A sheet of Mo4TeSe7 was studied in DFT (r2SCAN) (remark: doubtful: the cell and its end members may not have kept one structure), where its alloy formation energy referenced to the corresponding MoSe₂ and MoTe₂ sheets equals 5.314 meV/atom.